Calculated properties

## amorphous-phase InGaZnO4, O atom (neighbours Ga at 1.86 Å (which has 5 O), Zn at 2.13 Å (5 O), In at 2.23 Å (6 O), In at 2.34 Å (6 O)), defect-free, quenched sample 6, 1 eV broadening, energy scale calibrated to ZnO's measured peak
r2SCAN with a full core hole results
remark: such values missed their lab check; a learned potential made the glass
onset of the O K-edge absorption (where the cross-section reaches 0.25 Mb): 532.03 eV
centroid of the O K-edge absorption (over 528 to 548 eV): 538.55 eV
peak energy of the O K-edge absorption (1st of 3 peaks): 534.2 eV
peak energy of the O K-edge absorption (2nd of 3 peaks): 540.3 eV
peak energy of the O K-edge absorption (3rd of 3 peaks): 544.7 eV

## m-HfO2, Pb at the Hf position (PbHf), charge -2
r2SCAN results
Bader charge of Hf (one atom 3.6 Å from the defect's centre): 2.64 e
Bader charge of O (one atom 3.6 Å from the defect's centre): -1.29 e
Bader charge of Hf (one atom 4.0 Å from the defect's centre): 2.62 e
Bader charge of O (one atom 4.6 Å from the defect's centre): -1.35 e

## interstitial C near the interface of SiO2 on 4H-SiC(1-100), 0.9 Å into the 4H-SiC from interface 1, bonded to 3 C at charge +2, bonded to 3 C + 1 Si at charge -4
HSE06 results
remark: one site in one model; one charge is only metastable; includes a wider rearrangement of the stack; the defect moves or rebonds away from this site; not converged with the cell's size; an unsure charge correction; this method missed its lab check
vertical level above valence band of 4H-SiC (charge -3 to -4): 3.72 eV
relaxation energy after the vertical transition (charge -3 to -4): 0.57 eV
vertical level above valence band of 4H-SiC (charge -4 to -3): 2.55 eV
relaxation energy after the vertical transition (charge -4 to -3): 0.60 eV
mass-weighted displacement ΔQ between the charge states (-3/-4): 1.4 amu^½ Å

## C3≡Si• dangling bond near the Al2O3/4H-SiC(0001) interface, 0.8 Å into the 4H-SiC from interface 1, the Si face, (0001), of 4H-SiC against Al2O3, total charge 0, reaction: Si• + H2O → Si-OH + H
r2SCAN+rVV10 results
remark: one path at one site in one model; an end point may not be fully relaxed; the path dips below its end; not checked against measurements
reaction energy (final less initial state): -0.50 eV